Formula; Space group; Case; Method; Remark; Result
Mg3CdSn2O8; Imm2, no. 44; -; DFT-HSE06; -; "calculated maximum gap around the Fermi energy 3.701 eV; calculated occupied-unoccupied gap 3.701 eV"
ordered Ge0.25Si0.75; I-42d, no. 122; (110) slab, 7.8 Å thick hydrogen-passivated film; DFT-r2SCAN; -; E_vac − E_VBM 4.80 eV
Cd5ZnS5Te; P3m1, no. 156; V_Cd[0] center (site 5 of 5), 36 atoms per supercell, pure elements as reference; DFT (LDA); doubtful: it includes the strain energy of another functional's geometry; ΔE_f 1.76 eV
CaCu2AlS4; I-42m, no. 121; V_Al[0] center, 32 atoms per supercell, pure elements as reference; PET-OMat-S (machine-learned potential); -; ΔE_f 4.85 eV
Cd2SnO4; Pbam; (110) surface, 9.7 Å film; DFT-PBEsol; -; calculated E_g^dir 0.157 eV
CaS2C2O6F6; R-3, no. 148; -; r²SCAN+D3(BJ); doubtful; directionally averaged hole effective mass (harmonic mean) 6.429 m₀
La6Co2N; C2/m; (110) surface, 14.9 Å film; DFT-PBEsol; -; density of states N(E) averaged over approximately E_F ± 0.2 eV 1.023 states/eV per atom
SnGe5; Cmc21; (110) surface, 12.3 Å film, hydrogen-capped; HISS; -; E_vac − E_VBM 4.86 eV
HfTi3C2N2; P4mm, no. 99; (110) slab, 6.5 Å slab; DFT-PBEsol; -; surface energy γ 1.53 J m-2
K2NiF4-type Sr2RuO4; -; Fe_Ru center, substituted fraction x = 1/5; DFT-r2SCAN; doubtful: the average over energy may be far from the value at the Fermi level itself, and can even change the other way; near-E_F spin polarization -90.00 %
Mg4ZnSn3; P4/mmm, no. 123; (110) slab, 6.8 Å slab; HISS; -; vacuum work function 4.02 eV
Ca4BiTe2I; I4/mmm, no. 139; H_i[0] center, 32-site supercell; DFT-PBEsol; doubtful; calculated maximum gap around the Fermi energy 0.568 eV
RhCu5; Cmmm, no. 65; -; r²SCAN+SOC; -; density of states N(E) averaged over approximately E_F ± 0.2 eV 0.460 states/eV per atom
Mn2FeCoN4; I-4, no. 82; -; DFT-PBEsol; -; density of states N(E) averaged over approximately E_F ± 0.4 eV 0.813 states/eV per atom
Sc3Fe8Ga; R3m, no. 160; Pt_Fe center (site 2 of 4), x_Pt = 12.5%; OFR2; -; "density of states N(E) averaged over approximately E_F ± 0.4 eV 0.767 states/eV per atom; near-E_F spin polarization -16.08 %; cell spin magnetic moment 11.66 μ_B; largest local magnetic moment (spin contribution) 1.920 μ_B"
YRhBC; P4/nmm, no. 129; Rh_i[0] center, 32-site supercell; rMS-RPBEl; -; density of states N(E) averaged over approximately E_F ± 0.4 eV 0.419 states/eV per atom
LaIr2Ge2; P4/nmm, no. 129; -; DFT-r2SCAN; -; density of states N(E) averaged over approximately E_F ± 0.4 eV 0.489 states/eV per atom
Ru3CuAl6; Amm2, no. 38; (010) slab, 4.3 Å slab; DFT-PBEsol; doubtful; density of states N(E) averaged over approximately E_F ± 0.2 eV 0.563 states/eV per atom
PdAg2F5; C2/c, no. 15; (100) slab, 10.0 Å slab; GAM; doubtful: it includes the strain energy of another functional's geometry; surface energy γ 0.17 J m-2
Mg2Sn2PAs3; C2, no. 5; N_P center, substituted fraction x = 1/4; PET-OMat-S (machine-learned potential); -; substitutional energy 0.64 eV
SrMgCu2; P6_3/mmc, no. 194; C_i[0] center, 32-site supercell; DFT (LDA); -; density of states N(E) averaged over approximately E_F ± 0.4 eV 0.472 states/eV per atom
K8Na3Tl13; R-3m, no. 166; Na_Tl[0] center (next to 5 K, 1 Na and 6 Tl), 24-site supercell; DFT-r2SCAN; -; "avg. 1NN radial relaxation around the defect (+ outward, − inward) 0.077 Å; largest displacement of a host atom 0.159 Å"
Nb3TeCl7; -; 2D form; DFT-HSE06; doubtful; electron affinity (EA) 4.38 eV
La2NiTiO6; R-3; (11-20) surface, 11.1 Å film; HISS; not the ground state; magnetic moment 0.20 Bohr magnetons per atom
In3AlN2As2; Cm, no. 8; (010) slab, 3.6 Å slab; r²SCAN+rVV10; -; E_vac − E_VBM 5.51 eV
Na9Ag3Sb4O16; P2, no. 3; -; DFT-HSE06; doubtful: the cell and its end members may not have kept one structure; ΔH_mix relative to Ag3SbO4 (P4122) and Na3SbO4 (P4122) 6.195 meV per atom
Mg3ZnSn2O8; Imm2, no. 44; V_O[0] center (next to 2 Mg, 1 Sn and 1 Zn), 28 atoms per supercell, pure elements as reference; DFT-HSE06; doubtful: it includes the strain energy of another functional's geometry; ΔE_f 4.69 eV
Cd3Y3Au2Ag; P-62m, no. 189; -; WC; -; density of states N(E) averaged over approximately E_F ± 0.4 eV 0.671 states/eV per atom
Y3Cu4Ga4; Immm, no. 71; -; DFT-r2SCAN; -; cell volume per atom 17.9 A^3/atom
FeCo4; I4/m; (101) surface, 7.6 Å film; r²SCAN+rVV10; doubtful: it includes the strain energy of another functional's geometry; surface energy γ 3.20 J m-2
Ca2In2Bi3; C2/m, no. 12; (001) slab, 10.5 Å slab; DFT-r2SCAN; -; surface energy γ 0.45 J m-2
Ta2WN3; P-6m2, no. 187; -; DFT-r2SCAN; -; cell volume per atom 10.6 A^3/atom